DFT results

Hg5S2Se3 (Imm2) was studied in Stillinger-Weber (force field) (remark: without LO-TO splitting), where its ω$_{max}$(Γ) equals 337 cm-1.
Within r2SCAN, LiRhIn$_2$ (Fm-3m) (remark: without LO-TO splitting) is found to have an ω$_{max}$(Γ) of 335 cm-1.
Within r2SCAN, α-VIr (-1.5% uniaxial strain along [100], other dimensions held) (remark: without LO-TO splitting) is found to have an ω$_{max}$(Γ) of 366 cm-1.
Nb$_5$WC$_3$N$_3$ (P3m1) was studied in PET-OMAD-S (machine-learned potential) (remark: without LO-TO splitting), where its ω$_{max}$(Γ) equals 749 cm-1.
Within PBEsol+D4, RbMgH$_2$F (P4/mmm) (+2.25% uniaxial strain along [110]) (remark: without LO-TO splitting) is found to have an ω$_{max}$(Γ) of 1071 cm-1.
Within PBEsol, Hf$_2$CrN (R-3m) (remark: without LO-TO splitting) is found to have an ω$_{max}$(Γ) of 516 cm-1.
Within rVV10, SiH$_3$I (Pmn2$_1$) (on the lattice of SiH3Br) (remark: without LO-TO splitting) is found to have an ω$_{max}$(Γ) of 2204 cm-1.
LuCoIrGe2 (I-4m2) was studied in PBEsol (remark: without LO-TO splitting), where its ω$_{max}$(Γ) equals 308 cm-1.
BaYIn$_2$ (P4/mmm) was studied in PET-OMAD-S (machine-learned potential) (remark: without LO-TO splitting), where its ω$_{max}$(Γ) equals 127 cm-1.
Within PBEsol, In5As4Sb (I-4m2) (+1.6% uniaxial strain along [001]) (remark: without LO-TO splitting) is found to have an ω$_{max}$(Γ) of 217 cm-1.
Cr$_2$Ir (Cmcm) (+3.38% shear strain between [100] and [010]) was studied in PET-OMat-S (machine-learned potential) (remark: without LO-TO splitting), where its ω$_{max}$(Γ) equals 270 cm-1.
Within HSE06, SrCaSb$_2$O$_4$Cl$_2$ (Amm2) (remark: without LO-TO splitting) is found to have an ω$_{max}$(Γ) of 623 cm-1.
VTi$_2$SiC$_4$ (P3m1) was studied in PBEsol (remark: without LO-TO splitting), where its ω$_{max}$(Γ) equals 776 cm-1.
Cu$_2$SiSe$_2$Te (Imm2) was studied in PBEsol (remark: without LO-TO splitting), where its ω$_{max}$(Γ) equals 404 cm-1.
Cu$_6$Al$_2$B (Fm-3m) was studied in PBEsol (remark: without LO-TO splitting), where its ω$_{max}$(Γ) equals 643 cm-1.
Within HSE06+D3(BJ), TiNbSe$_4$ (P2/m) (remark: without LO-TO splitting) is found to have an ω$_{max}$(Γ) of 342 cm-1.